DFT results

Formula & Space group & Theory & Result \\
\hline
AlS & Pnnm & r2SCAN + SOC & spin-splitting energy ΔE (VB) 0.00 meV; coefficient α of the SOC-induced valence-band spin splitting 0.00 eV Å; magnitude of the conduction-band spin splitting 0.00 meV; conduction-band spin-splitting constant α 0.00 eV Å \\
Ag$_3$ScF$_6$ & P6$_3$22, No. 182 & r2SCAN + SOC & spin-splitting energy ΔE (VB) 36 meV; coefficient α of the SOC-induced valence-band spin splitting 0.19 eV Å; magnitude of the conduction-band spin splitting 0.00 meV \\